{"compound": "tetragonal YHfZr2N", "space_group": "P4/mmm, tetragonal", "method": "LDA", "DOS near EF (about ±0.2 eV) [states/eV per atom]": 1.020}
{"compound": "hexagonal ZrCuIn", "space_group": "P63mc, hexagonal", "method": "vdW-DF3-opt2", "DOS near EF (about ±0.2 eV) [states/eV per atom]": 0.324}